First-principles data

| Formula | Space group | Case | Method | Density of states within about 0.4 eV of the Fermi level [states/eV per atom] |
|---|---|---|---|---|
| Ag2Cu3Al2 | R3m | neutral Ag-on-Al antisite (next to 6 Al and 6 Cu), 28-atom cell | DFT-r2SCAN | 0.280 |
| rhombohedral LaN$_2$Zr | R-3m, rhombohedral | phosphorus incorporated on the nitrogen sublattice, 1 in 14 | DFT-PBEsol | 0.278 |